crystal; symmetry; system; functional; remark; formation enthalpy [eV atom⁻¹]
Zn2C; P63/mmc, No. 194; -; mBEEF; doubtful: it includes the strain energy of another functional's geometry; 1.0
Ca3PdAl3Ge2; P-62m, No. 189; -; LDA; -; -0.7
LaAgCu4; F-43m, No. 216; -; r2SCAN; -; -0.1
Mo3WO12; P1; -; HSE06; -; -1.9
TiNbSiC; P-6m2; -; LDA; -; -0.7
Hf3Sb; Pm-3n; -; r2SCAN+D3(BJ); -; -0.3
AgZrPO5; C2/c; -; SevenNet-l3i5 (machine-learned potential); -; -2.3
HgMg2ZnSeTe3; Amm2; -; PET-MAD-S 1.6 (machine-learned potential); -; -0.8
GaAl2B2As5; Imm2; -; PBEsol; -; -0.1
LiZrCu4; F-43m, No. 216; -; HSE06; -; -0.1
Y2C3N6; C2/m, No. 12; -; MS1; -; -0.8
KNaIn2Br4; P2/m; -; HSE06; -; -1.3
KAu2PSe4; I222, No. 23; -; BEEF-vdW; -; -0.4
Li4ZnCuAl2; Cmmm, No. 65; -; N12; -; -0.1
HfZrB4; Pmma, No. 51; 2 + 2 superlattice; MS2; doubtful: it includes the strain energy of another functional's geometry; -1.0
AsPO2F6; P-1, No. 2; -; r2SCAN+rVV10; -; -2.4
La2PtPdP2; P-6m2, No. 187; -; r2SCAN; -; -1.5
MgNiIn; I4mm, No. 107; -; rMS-RPBEl; -; -0.1
Ti3Ge; Pm-3n; -; revTPSS; doubtful: it includes the strain energy of another functional's geometry; -0.5
NiSnSeS2; C2/m, No. 12; -; LDA; doubtful: it includes the strain energy of another functional's geometry; -0.3
Rb5AuO2Te; P4/mmm; -; PBEsol; -; -1.0
AlInSi2S6; Cm, No. 8; -; PBEsol+D3(BJ); doubtful: it includes the strain energy of another functional's geometry; -0.7
CdNbAu2; P4/mmm, No. 123; -; PBEsol; -; -0.2
CaZn3Ge; I4mm, No. 107; -; r2SCAN; doubtful: it relaxed to a cell whose proportions differ from the given one's by over 8%; -0.4